At the r2SCAN+SOC level, the (0 1 0) surface plane of VMo₂ (space group P2₁/m, No. 11) (10.9 Å thick) shows a work function of 4.6 eV.
According to B1WC, Fr2PoCl4Br2 (space group I4/mmm) has a calculated widest gap near the Fermi level of 3.825 eV and a calculated gap between filled and empty levels of 3.825 eV.
According to HSE, a neutral iron-on-silicon antisite defect (FeSi) (next to 1 Fe and 2 Si) in Fe₂Hf₃Si₄ (space group C2/m, No. 12) (periodic cell with 36 atoms) has a spin polarisation near the Fermi level of -14.06 % and a largest spin moment on one atom of 2.538 μB.
According to r2SCAN+SOC, the (1 1 0) surface plane of Nb₅Mo₄Cu (space group P4/mmm, No. 123) (9.1 Å thick) (remark: doubtful: it includes the strain energy of another functional's geometry) has a surface energy of 2.6 J/m².
At the WC level, the (0 1 0) surface plane of AgCuNiSn (space group Ama2, No. 40) (4.5 Å thick) (remark: doubtful: it includes the strain energy of another functional's geometry) shows a surface energy of 1.0 J/m².
At the vdW-DF-C09 level, NbS (space group P-3m1) shows a density of states within about 0.4 eV of the Fermi level of 0.621 states/eV per atom.
At the HSE level, RhAg7 (space group Fm-3m) shows a Poisson's ratio (Hill average) of 0.361.
At the HSE level, the (1 1 0) surface plane of Sr₄Mg₅La (space group P4/mmm, No. 123) (11.5 Å thick) shows a work function of 2.8 eV.
According to DFT-LDA, the (010) surface of Ag2TeS2Se (space group Cmc21) (4.2 Å film) has an electron affinity of 4.2 eV.
At the GGA-PBEsol level, the (11-20) surface plane of CsPtF₆ (space group R-3m, No. 166) (4.0 Å thick) shows a density of states within about 0.2 eV of the Fermi level of 1.894 states/eV per atom.
At the GGA-PBEsol level, the (100) surface of In2Al3P2As3 (space group Imm2) (6.1 Å film) (remark: doubtful: the gap is so narrow that the bands may be crossed or inverted) shows a calculated smallest direct gap of 0.620 eV.
According to LAK, Sb substituting for Te in K2TeS3 (space group P21/c) (1 in 4) has a calculated widest gap near the Fermi level of 1.501 eV and a calculated gap between filled and empty levels of 0.750 eV.